First-principles data

c-Si, defect pair of Fe in an interstitial position and H in an interstitial position (Fe_{i}–H_{i}), charge +2, spin 3/2, about Cs symmetry, nucleus: Si with 4 Si at 2.35 to 2.39 Å and 1 Fe at 2.81 Å, 2.81 Å from the atom with the most spin
functional: HSE06
remark: the isotropic part lacks core polarization
Si-29 contact hyperfine constant: -3.70 MHz
²⁹Si dipolar hyperfine coupling T (A∥ = a_iso + 2T): 0.70 MHz